Simulation summary

Li5Mg (P-62m, #189) by hybrid DFT (HSE06) → density of states within about 0.2 eV of the Fermi level 0.373 states/eV per atom
Re4Cr3 (I4/mmm, #139), strained +1.5% in shear between [100] and [001] by DFT-PBEsol → density of states within about 0.2 eV of the Fermi level 1.098 states/eV per atom, energy relative to the unstrained cell 1.336 meV/atom, shear stress 2.201 GPa
ZnPdY2 (P4/mmm, #123) by DFT-PBEsol → density of states within about 0.2 eV of the Fermi level 0.647 states/eV per atom, mean Fermi velocity 4.357 10⁵ m/s, shear modulus (Hill average) 35.34 GPa, Young's modulus (Hill average) 92.44 GPa, elastic constant C11 125.8 GPa, elastic constant C12 64.70 GPa
Ir3PdCa2Ge2P2 (C2, #5) by DFT (r2SCAN) → density of states within about 0.2 eV of the Fermi level 0.439 states/eV per atom
RhFe2Zr3 (P4/mmm, #123) by DFT (r2SCAN) → density of states within about 0.2 eV of the Fermi level 0.712 states/eV per atom, spin polarisation near the Fermi level -9.20 %, largest spin moment on one atom 1.978 μB
nickeline (NiAs), biaxial ε_∥ = +1.5%, (10-10) plane by DFT-PBEsol → density of states within about 0.2 eV of the Fermi level 0.563 states/eV per atom, mean Fermi velocity 5.541 10⁵ m/s, energy relative to the unstrained cell 3.290 meV/atom, mean in-plane stress, positive in tension 2.563 GPa
CdCa (Pnma, #62) by DFT (r2SCAN) → density of states within about 0.2 eV of the Fermi level 0.772 states/eV per atom
Cu3NiCo4 (R-3m, #166) by DFT-PBEsol → density of states within about 0.2 eV of the Fermi level 1.013 states/eV per atom, spin polarisation near the Fermi level -70.57 %, largest spin moment on one atom 1.711 μB
CuCrTa2 (P4/mmm, #123) by WC → density of states within about 0.2 eV of the Fermi level 0.919 states/eV per atom, mean Fermi velocity 2.884 10⁵ m/s
VMoCr2N4 (P-6m2, #187), biaxial ε_∥ = -2.25%, (0001) plane by hybrid DFT (HSE06) → density of states within about 0.2 eV of the Fermi level 0.316 states/eV per atom, energy relative to the unstrained cell 22.50 meV/atom, mean in-plane stress, positive in tension -19.11 GPa
quaternary Heusler GaCoFeMn, biaxial ε_∥ = +0.75%, (001) plane by DFT (r2SCAN) → density of states within about 0.2 eV of the Fermi level 0.802 states/eV per atom, mean Fermi velocity 2.967 10⁵ m/s, spin polarisation near the Fermi level -48.46 %, largest spin moment on one atom 3.173 μB, energy relative to the unstrained cell -11.70 meV/atom, mean in-plane stress, positive in tension -6.805 GPa
Y3AgPd2Si2Ge (Amm2) by DFT (LDA) → density of states within about 0.2 eV of the Fermi level 0.576 states/eV per atom